Simulation summary

r2SCAN gives zirconium nitride fluoride (P2$_{1}$/c) (at 600 K) a phonon frequency below which 50% of the heat is carried for a grain size of 100 nm of 141 cm-1 and a phonon frequency below which 90% of the heat is carried for a grain size of 100 nm of 588 cm-1. r²SCAN+U predicts that NiAu$_{2}$GeO$_{4}$ (P2/m) (at 300 K) has a phonon frequency below which 50% of the heat is carried for a grain size of 100 nm of 95 cm-1 and a phonon frequency below which 90% of the heat is carried for a grain size of 100 nm of 265 cm-1.